[vdW-DF3-opt2] BaCu₂Si (space group Pmmn), (100)-oriented surface, 12.5 Å thin film: calculated energy gap = 0.00 eV
[DFT-HSE06] TbNi₂Ge₂ (space group I4/mmm), (100)-oriented surface, 4.0 Å thin film: calculated energy gap = 0.00 eV
[optB88-vdW] Hf₃SiN (space group Cmcm), (110)-oriented surface, 6.4 Å thin film: calculated energy gap = 0.00 eV
[DFT-r2SCAN] Co2PtNi2, (110) film, about 7 Å thick (on the ordered crystal's own axes), with Al for the outermost Pt: calculated energy gap = 0.00 eV
[HSE12] Mg₂NiGa₃ (space group Cmcm): calculated energy gap = 0.00 eV
[DFT-r2SCAN] CaCoF4 (space group I41/a): calculated energy gap = 2.66 eV
[mBEEF] Ca₄PdAg (space group P4/mcc): calculated energy gap = 0.00 eV
[r2SCAN+D3(BJ)-ATM] SrTcO3 (space group C2/m), (001) surface, 12.3 Å film: calculated energy gap = 0.00 eV